Calculated properties

- a-InGaZnO4 at a low density of 5.24 g/cm³, Zn atom (bonded to 4 O; 2.36 Å from the defect) at interstitial H (charge +1; as a hydroxyl; nearest metals Ga at 2.4 Å, Zn at 2.4 Å, In at 3.1 Å, Ga at 3.3 Å and Ga at 3.3 Å): r²SCAN (remark: such values missed their lab check; a learned potential made the glass) ⁶⁷Zn quadrupolar coupling constant C_Q 33.8 MHz, EFG asymmetry parameter η 0.05